| compound | case | theory | remark | shortest Mn-Mn distance within the cluster [Å] | shortest distance to a surface O atom [Å] | net Bader charge on the cluster [e] | net Hirshfeld spin moment on the cluster [μB] | adhesion energy against the free cluster frozen in this shape (positive if bound) [eV] |
|---|---|---|---|---|---|---|---|---|
| a 4-atom Mn cluster on bare RuO2(110) | lowest heaped or upright form | PBEsol | the slab's magnetism may be an artefact | 2.30 | 1.78 | 2.63 | 4.8 | 10.79 |
| supported Mn2 cluster on low-cristobalite SiO₂(101) covered with OSiMe3 at 2.4 groups/nm² and OH at 2.4 groups/nm² | energetically best arrangement flat on the substrate | r2SCAN+rVV10 | may include a change of the surface itself; an atom lies within the surface | 2.61 | 2.34 | 0.24 | 9.7 | 0.60 |